DFT results

Hf₂Ir₂CoNiAl₂ (P4̄m2, tetragonal) by DFT-r2SCAN → heat of formation -0.86 eV/atom